First-principles data

formula & case & functional & remark & result \\
\hline
adsorbate-free Cu(111) surface & ordered monolayer of the sulfonic acid C4H10O3S (R-SO3H → RSO3* + ½ H2, R = butyl) & rev-vdW-DF2 & not checked against measurements; a small difference, which magnifies errors & ΔE per added molecule (3.64 → 4.55 molecules/nm², ΔE < 0 favorable) -1.6 eV; ΔE per added molecule (4.55 → 5.21 molecules/nm², ΔE < 0 favorable) -0.6 eV \\
a-SiO$_2$ slab with 4.1 surface OH per nm² & inhibitor layer of CF3C2H4SH (bound by CF3C2H4SH + OH* → C3H4SF3* + H2O), 1.45 nm² cell & rev-vdW-DF2//r²SCAN+rVV10 & r2SCAN+rVV10 missed its lab check on layers' densities and losses; one patch of a glass that a learned potential made; the full layer is unfavourable at 200 °C and 100 Pa; the slab has a lower form; this layer may not form & coverage-dependent reaction energy per added molecule (2.8 to 3.4 molecules per nm²) 0.60 eV; coverage-dependent reaction energy per added molecule (3.4 to 4.1 molecules per nm²) 1.00 eV \\
bare W(110) & ordered monolayer of the phosphonic acid C6H7O3P (R-PO(OH)2 → RPO3H* + ½ H2, R = phenyl) & optB88-vdW on rev-vdW-DF2 geometries & not checked against measurements; a small difference, which magnifies errors & ΔE per added molecule (3.54 → 4.04 molecules/nm², ΔE < 0 favorable) -3.3 eV; ΔE per added molecule (4.04 → 4.72 molecules/nm², ΔE < 0 favorable) -4.5 eV \\
amorphous TiO2 with 4.1 OH per nm² & inhibitor layer of trimethoxy(propyl)silane (bound by Si(nPr)(OMe)3 + H* → SiC5H13O2* + CH4O), 1.46 nm² cell & r²SCAN+rVV10 & this method missed its lab check on layers' densities and losses; one patch of a glass that a learned potential made; sensitive to the site & coverage-dependent reaction energy per added molecule (0 to 0.7 molecules per nm²) -1.25 eV; coverage-dependent reaction energy per added molecule (0.7 to 1.4 molecules per nm²) -0.94 eV; coverage-dependent reaction energy per added molecule (1.4 to 2 molecules per nm²) -0.61 eV; coverage-dependent reaction energy per added molecule (2 to 2.7 molecules per nm²) -0.20 eV \\
adsorbate-free Mo(110) surface & ordered monolayer of the phosphonic acid C10H6F17O3P (R-PO(OH)2 → RPO3H* + ½ H2, R = 1H,1H,2H,2H-perfluorodecyl) & r²SCAN+rVV10 on rev-vdW-DF2 geometries & not checked against measurements; a small difference, which magnifies errors & ΔE per added molecule (2.38 → 2.86 molecules/nm², ΔE < 0 favorable) -4.2 eV; ΔE per added molecule (2.86 → 3.58 molecules/nm², ΔE < 0 favorable) -3.8 eV \\
Ru(0001) (clean surface) & inhibitor layer of aniline (bound by aniline → C6H6N* + ½ H2), 1.57 nm² cell & RPBE//r²SCAN+rVV10 & r2SCAN+rVV10 missed its lab check on layers' densities and losses & coverage-dependent reaction energy per added molecule (0 to 0.6 molecules per nm²) -0.50 eV; coverage-dependent reaction energy per added molecule (0.6 to 1.3 molecules per nm²) -0.31 eV; coverage-dependent reaction energy per added molecule (1.3 to 1.9 molecules per nm²) 0.09 eV; coverage-dependent reaction energy per added molecule (1.9 to 2.5 molecules per nm²) 0.74 eV \\
bare (100) face of TiN & inhibitor layer of ethanethiol (bound by EtSH → C2H5S* + ½ H2), 1.78 nm² cell & optB88-vdW//r²SCAN+rVV10 & r2SCAN+rVV10 missed its lab check on layers' densities and losses & coverage-dependent reaction energy per added molecule (0 to 0.6 molecules per nm²) -1.32 eV; coverage-dependent reaction energy per added molecule (0.6 to 1.1 molecules per nm²) -1.37 eV; coverage-dependent reaction energy per added molecule (1.1 to 1.7 molecules per nm²) -1.38 eV; coverage-dependent reaction energy per added molecule (1.7 to 2.2 molecules per nm²) -1.37 eV; coverage-dependent reaction energy per added molecule (2.2 to 3.4 molecules per nm²) -1.36 eV; coverage-dependent reaction energy per added molecule (3.4 to 3.9 molecules per nm²) -1.33 eV \\
a-HfO$_2$ slab with 6.7 surface OH per nm² & inhibitor layer of 2,2,6,6-tetramethyl-3,5-heptanedione (enol) (bound by Hthd + OH* → C11H19O2* + H2O), 1.19 nm² cell & rev-vdW-DF2//r²SCAN+rVV10 & r2SCAN+rVV10 missed its lab check on layers' densities and losses; one patch of a glass that a learned potential made & coverage-dependent reaction energy per added molecule (0 to 0.8 molecules per nm²) -0.72 eV; coverage-dependent reaction energy per added molecule (0.8 to 1.7 molecules per nm²) -0.57 eV; coverage-dependent reaction energy per added molecule (1.7 to 2.5 molecules per nm²) 2.17 eV \\
bare Pt(111) & inhibitor layer of butylphosphonic acid (bound by BuPO3H2 → PC4H10O3* + ½ H2), 1.67 nm² cell & optB88-vdW//r²SCAN+rVV10 & r2SCAN+rVV10 missed its lab check on layers' densities and losses & coverage-dependent reaction energy per added molecule (3.6 to 4.2 molecules per nm²) -1.92 eV \\
hydroxylated α-Al$_2$O$_3$(0001) slab with 15.3 bridging OH per nm² of surface & ordered monolayer of the aminosilane C15H35NSi (O-H* + R-SiMe2(NMe2) → O-SiMe2R* + HNMe2, R = undecyl) & BEEF-vdW on rev-vdW-DF2 geometries & not checked against measurements; a small difference, which magnifies errors & ΔE per added molecule (2.04 → 2.56 molecules/nm², ΔE < 0 favorable) -0.9 eV; ΔE per added molecule (2.56 → 3.41 molecules/nm², ΔE < 0 favorable) 4.2 eV \\
Co(0001) (clean surface) & inhibitor layer of aniline (bound by aniline → C6H6N* + ½ H2), 1.47 nm² cell & rev-vdW-DF2//r²SCAN+rVV10 & r2SCAN+rVV10 missed its lab check on layers' densities and losses & coverage-dependent reaction energy per added molecule (0 to 0.7 molecules per nm²) -1.46 eV; coverage-dependent reaction energy per added molecule (0.7 to 1.4 molecules per nm²) -1.13 eV; coverage-dependent reaction energy per added molecule (1.4 to 2 molecules per nm²) -0.98 eV; coverage-dependent reaction energy per added molecule (2 to 2.7 molecules per nm²) -0.35 eV \\
amorphous Si3N4 with 4.3 NH2 and 4.3 NH per nm² & inhibitor layer of pyrrole (bound by pyrrole → C4H4N* + H*, opening a bond of the surface), 1.16 nm² cell & optB88-vdW//r²SCAN+rVV10 & r2SCAN+rVV10 missed its lab check on layers' densities and losses; one patch of a glass that a learned potential made; sensitive to the site; the slab has a lower form; this layer may not form & coverage-dependent reaction energy per added molecule (0 to 0.9 molecules per nm²) -2.06 eV \\
m-ZrO$_2$($\bar{1}$11) hydroxylated with 4.5 bridging OH nm⁻² & inhibitor layer of acetylacetone (enol) (bound by Hacac + OH* → C5H7O2* + H2O), 1.33 nm² cell & HSE06-D3(BJ)//r²SCAN+rVV10 & r2SCAN+rVV10 missed its lab check on layers' densities and losses & coverage-dependent reaction energy per added molecule (0 to 0.8 molecules per nm²) -1.09 eV; coverage-dependent reaction energy per added molecule (0.8 to 1.5 molecules per nm²) -1.15 eV; coverage-dependent reaction energy per added molecule (1.5 to 2.3 molecules per nm²) -1.10 eV; coverage-dependent reaction energy per added molecule (2.3 to 3 molecules per nm²) -0.54 eV; coverage-dependent reaction energy per added molecule (3 to 3.8 molecules per nm²) 0.41 eV \\
a-Ta$_2$O$_5$ slab with 4.7 surface OH per nm² & inhibitor layer of bis(dimethylamino)dimethylsilane (bound by SiMe2(NMe2)2 + H* → SiC4H12N* + C2H7N), 1.27 nm² cell & ωB97M-V//r²SCAN+rVV10 & r2SCAN+rVV10 missed its lab check on layers' densities and losses; one patch of a glass that a learned potential made; the slab has a lower form & coverage-dependent reaction energy per added molecule (0 to 0.8 molecules per nm²) -1.62 eV; coverage-dependent reaction energy per added molecule (0.8 to 1.6 molecules per nm²) -1.58 eV; coverage-dependent reaction energy per added molecule (1.6 to 2.4 molecules per nm²) -1.09 eV; coverage-dependent reaction energy per added molecule (2.4 to 3.1 molecules per nm²) -0.98 eV; coverage-dependent reaction energy per added molecule (3.1 to 3.9 molecules per nm²) 0.30 eV \\
clean (111) facet of Cu$_2$O & ordered monolayer of the thiol C11H22S (R-SH → RS* + H*, R = undec-10-enyl, H* on a surface anion) & BEEF-vdW on rev-vdW-DF2 geometries & not checked against measurements; a non-stoichiometric surface may be more stable; a small difference, which magnifies errors; at one density or more, the molecules pull a cation off the surface, and may etch it; at one density or more, includes a rearrangement of the surface & ΔE per added molecule (3.23 → 4.84 molecules/nm², ΔE < 0 favorable) -1.6 eV \\